compound; symmetry; system; theory; remark; result
Na3TaSe4; I-42m; -; DFT (PBEsol); -; "a-axis length 6.443 Å; c-axis length 12.30 Å; density ρ 3.680 g/cm³; mean nearest-neighbour (NN) spacing 2.579 Å"
trigonal V₂Ru; No. 164; -; WC; -; "electronic DOS in a window of about ±0.2 eV centered on the Fermi energy 0.749 states/eV per atom; mean Fermi velocity ⟨vF⟩ 4.310 10⁵ m/s"
tetragonal FeRhNi₂; No. 123; -; PET-OMat-S (machine-learned potential); without LO-TO splitting; highest Γ-point phonon frequency 254 cm⁻¹
tetragonal Cu₂CdHfSe₄; No. 121; +1% strain applied along the [001] axis; DD-RSH-CAM; -; calculated VBM–CBM gap 2.37 eV
rhombohedral MgGd₃O; No. 166; -; SevenNet-0 (machine-learned potential); -; B0 57 GPa
orthorhombic Mg₄RhAu; No. 65; -; vdW-DF3-opt2; -; V/N 17.8 A^3/atom
rhombohedral Cs₂Rb₂KCuSb₂; No. 166; -; MACE-MPA-0 (machine-learned potential); -; "single-crystal elastic constant C44 3.41 GPa; Hill-averaged Poisson ratio 0.350; vL (polycrystal) 2.248 km/s; transverse elastic wave velocity in the polycrystal 1.080 km/s; ΘD (elastic) 104.3 K"
hexagonal Sc₆RuS₂; No. 189; -; r2SCAN meta-GGA; -; V/N 18.9 A^3/atom